When a substitutional scandium impurity at the gallium site (Sc_Ga) in zinc blende GaAs in F-43m, cubic (charge 0) is calculated with r²SCAN, the average Bader charge of 4 As atoms 2.6 Å from the defect center is -0.93 e, the average Bader charge of 3 Ga atoms 4.0 Å from the defect center is 0.67 e, the average Bader charge of 8 Ga atoms 4.1 Å from the defect center is 0.67 e and the average Bader charge of 4 As atoms 4.7 Å from the defect center is -0.67 e.
When a substitutional lanthanum impurity at the hafnium site paired with a substitutional titanium impurity at the hafnium site (La_Hf–Ti_Hf) in HfZrO4 in Pc, monoclinic (polar orthorhombic phase, Hf and Zr in alternate (001) planes, charge -1, atom: Ti with 7 O at 1.81 to 2.58 Å, part of the defect) is calculated with r²SCAN ΔSCF (remark: such values missed their lab check, which had only other elements), the Ti 2p binding energy minus that of titanium substituting for hafnium in charge state 0 is -0.32 eV, the Ti 2p initial-state CLS vs. Ti_Hf (q = 0) is -0.44 eV and the core-hole screening contribution to the Ti 2p binding-energy shift with respect to substitutional Ti_Hf with charge 0 is 0.12 eV.
When an O atom (bonded to 1 In, 1 Ga and 1 Zn; 2.87 Å from the defect) at an O vacancy with one H 3.5 Å away (charge -1; as H on metal; the missing O was bonded to 3 In and 1 Ga; the metals nearest to the vacant site are In at 1.6 Å, In at 1.8 Å, In at 2.2 Å, Zn at 3.5 Å and Ga at 3.6 Å) in InGaZnO4 with an amorphous structure is calculated with HSE06 on r²SCAN geometries (remark: such values missed their lab check; a learned potential made the glass; metals trap two of the electrons, and in HSE06 such forms are almost never as stable as charge +1), the ¹⁷O quadrupole coupling constant (C_Q) is 4.10 MHz.
When an N atom (in C4H12N2Si; bonded to 2 C and Si; N-C 1.38 to 1.45 Å, N-Si 1.75 Å) of the adsorbed product of the step N-SiH(NMe2)2* + H → N-SiH(NMe2)(NMeCH2)* + H2 (earlier: SiH(NMe2)3 binds at N-H and loses NMe2 as HNMe2) on (0001) surface of β-Si3N4 with NH2 and NH coverages of 6.0 and 6.0 nm⁻² (coverage 0.67 per nm²) is calculated with PBEsol ΔSCF on r²SCAN+rVV10 geometries (remark: not checked against measurements; the product may have lower forms), the N 1s binding energy shift with respect to N bound to 2 C and one Si in gaseous tris(dimethylamino)silane is -0.69 eV.